DFT results

| Compound | Symmetry | Case | Method | Remark | Result |
|---|---|---|---|---|---|
| ordered PtGe0.5Si0.5 | Pmc21, No. 26 | under biaxial strain of +3% in the (001) plane | r2SCAN | - | mean density of states in a window of roughly ±0.2 eV centred on EF 0.271 states/eV per atom; energy difference ΔE with respect to the unstrained lattice 19.98 meV/atom; average in-plane normal stress (+ tensile, − compressive) 6.740 GPa |
| TiVCN | R3m, No. 160 | - | PBE | - | mean density of states in a window of roughly ±0.2 eV centred on EF 0.415 states/eV per atom; avg. Fermi velocity vF 4.317 10⁵ m/s |
| beta-LiAl | Fd-3m, No. 227 | - | r2SCAN | - | mean density of states in a window of roughly ±0.2 eV centred on EF 0.154 states/eV per atom; avg. Fermi velocity vF 5.254 10⁵ m/s |
| Ge2Al2Se5 | P-3m1, No. 164 | - | r2SCAN+rVV10 | doubtful | mean density of states in a window of roughly ±0.2 eV centred on EF 0.033 states/eV per atom |
| ordered Sn0.25Si0.25Ge0.5 | R3m, No. 160 | - | vdW-DF2 | doubtful | mean density of states in a window of roughly ±0.2 eV centred on EF 0.098 states/eV per atom |
| ordered Sn1.5Si0.5C | P3m1, No. 156 | pressurized to 0.5 GPa | LDA | - | mean density of states in a window of roughly ±0.2 eV centred on EF 0.295 states/eV per atom |
| Hf2NbN2 | R3m, No. 160 | in the unit cell of Hf2ZrN2 | PBE | doubtful: the average over energy may be far from the value at the Fermi level itself, and can even change the other way | mean density of states in a window of roughly ±0.2 eV centred on EF 0.396 states/eV per atom |
| FeB-type YNi | - | shear strain of +3.38% between the [010] and [001] directions | PBE | - | mean density of states in a window of roughly ±0.2 eV centred on EF 0.752 states/eV per atom; energy difference ΔE with respect to the unstrained lattice 2.606 meV/atom; shearing stress 1.273 GPa |
| NaGe2 | P-3m1, No. 164 | in the unit cell of SrGe2 | TPSS | - | mean density of states in a window of roughly ±0.2 eV centred on EF 0.454 states/eV per atom; avg. Fermi velocity vF 5.074 10⁵ m/s |
| Pd2Au3Ag | C2/m | +1% biaxial strain in the (001) plane | vdW-DF2 | - | mean density of states in a window of roughly ±0.2 eV centred on EF 0.365 states/eV per atom; energy difference ΔE with respect to the unstrained lattice 1.290 meV/atom; average in-plane normal stress (+ tensile, − compressive) 1.116 GPa |
| As2SbTe2S | P-3m1 | - | r2SCAN | - | mean density of states in a window of roughly ±0.2 eV centred on EF 0.465 states/eV per atom |
| CoO2 | - | sheet, +3.2% uniaxial strain in its plane, at right angles to a shortest lattice vector, other dimensions held | PBEsol | - | mean density of states in a window of roughly ±0.2 eV centred on EF 0.735 states/eV per atom; spin polarisation of the electronic states near the Fermi level -72.94 %; maximum local spin moment 0.758 μB; energy difference ΔE with respect to the unstrained lattice 9.168 meV/atom; uniaxial stress (tension positive) 4.240 N/m |
| Ag5AsBr2 | R-3m | - | vdW-DF-cx | - | mean density of states in a window of roughly ±0.2 eV centred on EF 0.210 states/eV per atom |
| MoCrB8 | C2/m, No. 12 | - | PBE | - | mean density of states in a window of roughly ±0.2 eV centred on EF 0.107 states/eV per atom |
| ZrW2 | Fd-3m, No. 227 | under uniaxial strain of +2.4% in the [111] direction | PW91 | - | mean density of states in a window of roughly ±0.2 eV centred on EF 0.467 states/eV per atom; energy difference ΔE with respect to the unstrained lattice 8.021 meV/atom; σ (uniaxial, tension positive) 5.817 GPa |
| KYIn2Sb2 | Pmm2, No. 25 | pressurized to 3 GPa | r2SCAN | doubtful | mean density of states in a window of roughly ±0.2 eV centred on EF 0.221 states/eV per atom |
| TiBiFe2O6 | R3 | - | PBEsol | - | mean density of states in a window of roughly ±0.2 eV centred on EF 0.778 states/eV per atom; spin polarisation of the electronic states near the Fermi level 17.89 %; maximum local spin moment 3.539 μB |
| fluorite-type CoSi2 | - | pressurized to 12 GPa | PBE | - | mean density of states in a window of roughly ±0.2 eV centred on EF 0.326 states/eV per atom; avg. Fermi velocity vF 7.733 10⁵ m/s |
| CaPd2P2 | I4/mmm, No. 139 | - | AM05 | - | mean density of states in a window of roughly ±0.2 eV centred on EF 0.352 states/eV per atom |
| α-Zr | - | - | revPBE | - | mean density of states in a window of roughly ±0.2 eV centred on EF 1.005 states/eV per atom |
| RhCo2 | P-3m1, No. 164 | - | r2SCAN+rVV10 | - | mean density of states in a window of roughly ±0.2 eV centred on EF 1.010 states/eV per atom; avg. Fermi velocity vF 3.663 10⁵ m/s; spin polarisation of the electronic states near the Fermi level -68.99 %; maximum local spin moment 1.970 μB |
| TiTaRu4 | F-43m, No. 216 | - | PBE | - | mean density of states in a window of roughly ±0.2 eV centred on EF 1.282 states/eV per atom |
| AlB2-type ZrB2 | - | under biaxial strain of -3.6% in the (0001) plane | PBE | - | mean density of states in a window of roughly ±0.2 eV centred on EF 0.093 states/eV per atom; energy difference ΔE with respect to the unstrained lattice 50.01 meV/atom; average in-plane normal stress (+ tensile, − compressive) -22.53 GPa |
| Ba2SnTe4 | I4/mmm, No. 139 | - | PBEsol | - | mean density of states in a window of roughly ±0.2 eV centred on EF 0.752 states/eV per atom |
| InC | Fm-3m | on the lattice of InN | LDA | - | mean density of states in a window of roughly ±0.2 eV centred on EF 0.463 states/eV per atom; avg. Fermi velocity vF 8.484 10⁵ m/s; G_VRH 82.20 GPa; VRH Young's modulus 218.0 GPa; second-order elastic constant C11 368.7 GPa; second-order elastic constant C12 129.4 GPa |
| AuInH4 | Cmmm, No. 65 | pressurized to 4.5 GPa | PBE+D3(BJ) | - | mean density of states in a window of roughly ±0.2 eV centred on EF 0.119 states/eV per atom |
| ordered EuSe0.5Te0.5 | P4/mmm, No. 123 | - | PBEsol | doubtful | mean density of states in a window of roughly ±0.2 eV centred on EF 0.750 states/eV per atom; spin polarisation of the electronic states near the Fermi level 82.52 % |
| Li2RhGa | F-43m, No. 216 | - | PBEsol | - | mean density of states in a window of roughly ±0.2 eV centred on EF 0.326 states/eV per atom; avg. Fermi velocity vF 7.843 10⁵ m/s |
| WMo2GeSi5 | Cm | -3.6% uniaxial strain along [010] | LDA | - | mean density of states in a window of roughly ±0.2 eV centred on EF 0.105 states/eV per atom |
| BaIrO3 | Pm-3m | - | PBEsol | - | mean density of states in a window of roughly ±0.2 eV centred on EF 0.847 states/eV per atom |
| Hg3SnS2Te2 | P4/mmm, No. 123 | - | PBEsol | - | mean density of states in a window of roughly ±0.2 eV centred on EF 0.376 states/eV per atom |
| YFeO3 | R-3c, No. 167 | in the unit cell of YAlO3 | PBEsol | - | mean density of states in a window of roughly ±0.2 eV centred on EF 0.704 states/eV per atom; spin polarisation of the electronic states near the Fermi level -61.31 %; maximum local spin moment 2.072 μB |